Simulation summary

compound  space group  system  functional  remark  result
Al3GaO6  Pc  +2% [010] uniaxial strain, lateral dimensions fixed  DFT-r2SCAN  -  static dielectric constant 13.3
BaS2O6  R3  -  SevenNet-0+D3(BJ) (machine-learned potential)  -  lowest optical phonon at the zone centre (negative if imaginary) 59.03 cm⁻¹
ScIn2N3  P3m1  -  DFT-PBEsol  -  bulk modulus 139 GPa
V2Mn3Al  Cmmm  +1.6% [100] uniaxial strain, lateral dimensions fixed  PBEsol+DMFT  -  largest lasting moment of a d shell in the paramagnet 1.124 μB; largest instantaneous moment of a d shell 2.322 μB; mass enhancement of the quasiparticles 2.243
Sr2CaSnTe4  P2/m  -  DFT-PBEsol  -  static dielectric constant 19.3
Hf2CoN  Cmcm  under uniaxial strain of -2.4% in the [010] direction  DFT-r2SCAN  without LO-TO splitting  highest zone-center phonon 501 cm⁻¹
Hf3SSe3Te2  P3m1  -  HSE06+D3(BJ)  -  density of states within about 0.2 eV of the Fermi level 0.129 states/eV per atom
CdFCl  R-3m  -  HSE06+D3(BJ)  -  calculated band gap 4.63 eV
Cd4S2TeSe  I-4m2  -  DFT-r2SCAN  -  density of states within about 0.4 eV of the Fermi level 0.204 states/eV per atom; highest zone-centre vibration of the computed cell 254.4 cm⁻¹
CsBeP  P63/mmc  -  PET-OMAD-S (machine-learned potential)  -  bulk modulus 40 GPa
Pd5Al  C2/m  -  LAK  doubtful: it includes the strain energy of another functional's geometry  formation energy -0.33 eV per atom
CaIn2O4  Fd-3m  -  DFT-HSE06  -  formation energy -2.09 eV per atom
Li2SiSe3  Imm2  -  SevenNet-l3i5 (machine-learned potential)  without LO-TO splitting  highest zone-center phonon 463 cm⁻¹
TaNb2W3  Amm2  -  PET-OMAD-S (machine-learned potential)  -  lowest optical phonon at the zone centre (negative if imaginary) 133.9 cm⁻¹
Hf2Au3  P4/nmm  -  MACE-MPA-0 (machine-learned potential)  -  lowest optical phonon at the zone centre (negative if imaginary) 40.74 cm⁻¹
Ge2PtS2Te  P3m1  -  DFT (LDA)  -  density of states within about 0.2 eV of the Fermi level 0.588 states/eV per atom